Computed values

HSE06 on r2SCAN geometries predicts that an O atom (bonded to 1 In and 2 Ga; 2.02 Å from the defect) at an O vacancy (charge +2; the missing O was bonded to 1 In and 2 Ga; nearest metals In at 2.0 Å, Ga at 2.7 Å, Ga at 3.0 Å, Ga at 3.2 Å and Ga at 3.7 Å) in low-density non-crystalline InGaZnO$_{4}$ (mass density 4.75 g/cm³) (remark: such values missed their lab check; a learned potential made the glass; includes a lasting rearrangement of the glass) has a quadrupole coupling C_Q of ¹⁷O of 5.96 MHz.